Calculated properties

Within r2SCAN meta-GGA, substitutional P on the Ni site at the Σ3 (111)[11̄0] symmetric tilt grain boundary of CsCl-type NiAl (Γ = 1/0.57 atoms/nm²) (remark: not checked against measurements) is found to have a segregation energy at the most stable site, relative to a substitutional site in bulk NiAl (negative = favorable segregation) of -1.48 eV.